{"compound": "Nb2Fe3Co", "space_group": "R-3m", "method": "MACE-MPA-0 (machine-learned potential)", "elastic constant C44 [GPa]": 43.88, "Poisson's ratio (Hill average)": 0.364, "longitudinal speed of sound in a polycrystal [km/s]": 5.243, "transverse speed of sound in a polycrystal [km/s]": 2.426, "elastic Debye temperature [K]": 344.3}
{"compound": "NbMn₈Ni₃", "space_group": "No. 156", "method": "SevenNet-l3i5 (machine-learned potential)", "elastic constant C44 [GPa]": 71.72, "Poisson's ratio (Hill average)": 0.365, "longitudinal speed of sound in a polycrystal [km/s]": 6.542, "transverse speed of sound in a polycrystal [km/s]": 3.012, "elastic Debye temperature [K]": 445.7}
{"compound": "In₃Al₅N₇P", "space_group": "No. 156", "method": "PET-OMAD-S (machine-learned potential)", "elastic constant C44 [GPa]": 49.12, "Poisson's ratio (Hill average)": 0.342, "longitudinal speed of sound in a polycrystal [km/s]": 6.700, "transverse speed of sound in a polycrystal [km/s]": 3.284, "elastic Debye temperature [K]": 466.4}
{"compound": "Nb₂Rh₂In", "space_group": "No. 139", "method": "MACE-MPA-0 (machine-learned potential)", "elastic constant C44 [GPa]": 61.13, "Poisson's ratio (Hill average)": 0.372}
{"compound": "Cd3Zn2SSe4", "space_group": "R3m", "method": "Stillinger-Weber (force field)", "elastic constant C44 [GPa]": 26.53, "Poisson's ratio (Hill average)": 0.276, "longitudinal speed of sound in a polycrystal [km/s]": 4.361, "transverse speed of sound in a polycrystal [km/s]": 2.427, "elastic Debye temperature [K]": 275.1}
{"compound": "MoO2", "space_group": "Pa-3", "method": "r2SCAN", "elastic constant C44 [GPa]": 123.1, "largest spin moment on one atom [μB]": 1.893, "Poisson's ratio (Hill average)": 0.314, "longitudinal speed of sound in a polycrystal [km/s]": 8.026, "transverse speed of sound in a polycrystal [km/s]": 4.179, "elastic Debye temperature [K]": 636.7}
{"compound": "ScPt₅Ga₂", "space_group": "No. 139", "method": "PET-OMAD-S (machine-learned potential)", "elastic constant C44 [GPa]": 83.12, "Poisson's ratio (Hill average)": 0.346, "longitudinal speed of sound in a polycrystal [km/s]": 4.195, "transverse speed of sound in a polycrystal [km/s]": 2.035, "elastic Debye temperature [K]": 276.1}
{"compound": "Pt2PbGe2", "space_group": "P63/mmc", "method": "PET-MAD-S 1.6 (machine-learned potential)", "elastic constant C44 [GPa]": 34.85, "Poisson's ratio (Hill average)": 0.354, "longitudinal speed of sound in a polycrystal [km/s]": 3.471, "transverse speed of sound in a polycrystal [km/s]": 1.651, "elastic Debye temperature [K]": 204.5}
{"compound": "L12 Ni3Sn", "space_group": "Pm-3m", "method": "r2SCAN", "elastic constant C44 [GPa]": 108.9, "Poisson's ratio (Hill average)": 0.298, "longitudinal speed of sound in a polycrystal [km/s]": 5.564, "transverse speed of sound in a polycrystal [km/s]": 2.987, "elastic Debye temperature [K]": 427.0}
{"compound": "CoPt₅Zn₄", "space_group": "No. 123", "method": "PBEsol", "elastic constant C44 [GPa]": 95.18, "Poisson's ratio (Hill average)": 0.332, "longitudinal speed of sound in a polycrystal [km/s]": 4.518, "transverse speed of sound in a polycrystal [km/s]": 2.268, "elastic Debye temperature [K]": 315.9}
{"compound": "ordered Ba₀.₂₅Sr₀.₇₅S", "space_group": "No. 123", "method": "SevenNet-l3i5 (machine-learned potential)", "elastic constant C44 [GPa]": 18.68, "Poisson's ratio (Hill average)": 0.275, "longitudinal speed of sound in a polycrystal [km/s]": 4.559, "transverse speed of sound in a polycrystal [km/s]": 2.538, "elastic Debye temperature [K]": 272.5}
{"compound": "MgY₃Ga₂", "space_group": "No. 123", "method": "PET-MAD-S 1.6 (machine-learned potential)", "elastic constant C44 [GPa]": 38.45, "Poisson's ratio (Hill average)": 0.306, "longitudinal speed of sound in a polycrystal [km/s]": 4.230, "transverse speed of sound in a polycrystal [km/s]": 2.236, "elastic Debye temperature [K]": 257.0}
{"compound": "Ba₃Ga₂O₆", "space_group": "No. 167", "method": "SevenNet-0+D3(BJ) (machine-learned potential)", "elastic constant C44 [GPa]": 13.75, "Poisson's ratio (Hill average)": 0.328, "longitudinal speed of sound in a polycrystal [km/s]": 3.933, "transverse speed of sound in a polycrystal [km/s]": 1.991, "elastic Debye temperature [K]": 252.3}
{"compound": "Ti₄InCN₂", "space_group": "No. 187", "method": "MACE-MPA-0 (machine-learned potential)", "elastic constant C44 [GPa]": 79.66, "Poisson's ratio (Hill average)": 0.282, "longitudinal speed of sound in a polycrystal [km/s]": 7.667, "transverse speed of sound in a polycrystal [km/s]": 4.222, "elastic Debye temperature [K]": 606.3}
{"compound": "wurtzite HgS", "method": "AM05", "elastic constant C44 [GPa]": 10.87, "Poisson's ratio (Hill average)": 0.395, "longitudinal speed of sound in a polycrystal [km/s]": 3.197, "transverse speed of sound in a polycrystal [km/s]": 1.330, "elastic Debye temperature [K]": 151.1, "lab value": "HgS (cinnabar, P3121): longitudinal speed of sound 2.4 km/s, transverse speed of sound 1.27 km/s; HgS (phase not stated): Debye temperature 152 K (calorimetric, extrapolated to 0 K)"}
{"compound": "ZrNbTi2V2Ru2", "space_group": "P-4m2", "method": "PET-OMat-S (machine-learned potential)", "elastic constant C44 [GPa]": 46.75, "highest zone-centre vibration of the computed cell [cm⁻¹]": 240.9, "Poisson's ratio (Hill average)": 0.336, "longitudinal speed of sound in a polycrystal [km/s]": 5.369, "transverse speed of sound in a polycrystal [km/s]": 2.665, "elastic Debye temperature [K]": 353.1}
{"compound": "Sc₃Pd₂Hg", "space_group": "No. 123", "method": "PET-OMat-S (machine-learned potential)", "elastic constant C44 [GPa]": 40.83, "Poisson's ratio (Hill average)": 0.365, "longitudinal speed of sound in a polycrystal [km/s]": 4.126, "transverse speed of sound in a polycrystal [km/s]": 1.900, "elastic Debye temperature [K]": 237.0}
{"compound": "Ga₅Al₂As₃Sb₄", "space_group": "No. 160", "method": "SevenNet-0 (machine-learned potential)", "elastic constant C44 [GPa]": 17.42, "Poisson's ratio (Hill average)": 0.319, "Vickers hardness (empirical estimate) [GPa]": 2.917, "longitudinal speed of sound in a polycrystal [km/s]": 3.871, "transverse speed of sound in a polycrystal [km/s]": 1.996, "elastic Debye temperature [K]": 221.1}
{"compound": "Ir3Co4Ni", "space_group": "P4mm", "method": "MACE-MPA-0 (machine-learned potential)", "elastic constant C44 [GPa]": 159.3, "Poisson's ratio (Hill average)": 0.284, "longitudinal speed of sound in a polycrystal [km/s]": 5.413, "transverse speed of sound in a polycrystal [km/s]": 2.971, "elastic Debye temperature [K]": 425.5}
{"compound": "Zr₃W₂", "space_group": "No. 139", "system": "with the lattice vectors of Ta₃W₂", "method": "PET-MAD-S 1.6 (machine-learned potential)", "elastic constant C44 [GPa]": 40.03, "Poisson's ratio (Hill average)": 0.456}
{"compound": "Ce2Ni4InSi3", "space_group": "P-4m2", "method": "SevenNet-l3i5 (machine-learned potential)", "elastic constant C44 [GPa]": 34.21, "Poisson's ratio (Hill average)": 0.374, "longitudinal speed of sound in a polycrystal [km/s]": 4.896, "transverse speed of sound in a polycrystal [km/s]": 2.197, "elastic Debye temperature [K]": 290.9}
{"compound": "CoNiAg₂", "space_group": "No. 187", "method": "EAM (force field)", "elastic constant C44 [GPa]": 33.68, "Poisson's ratio (Hill average)": 0.363, "longitudinal speed of sound in a polycrystal [km/s]": 4.429, "transverse speed of sound in a polycrystal [km/s]": 2.056, "elastic Debye temperature [K]": 283.3}
{"compound": "AlFeO₃", "space_group": "No. 167", "method": "PET-OMat-S (machine-learned potential)", "elastic constant C44 [GPa]": 78.41, "Poisson's ratio (Hill average)": 0.236, "longitudinal speed of sound in a polycrystal [km/s]": 8.252, "transverse speed of sound in a polycrystal [km/s]": 4.851, "elastic Debye temperature [K]": 730.6}
{"compound": "Pb₆CdSe₇", "space_group": "No. 139", "method": "PET-OMat-S (machine-learned potential)", "elastic constant C44 [GPa]": 12.21, "Poisson's ratio (Hill average)": 0.273, "longitudinal speed of sound in a polycrystal [km/s]": 3.013, "transverse speed of sound in a polycrystal [km/s]": 1.684, "elastic Debye temperature [K]": 181.1}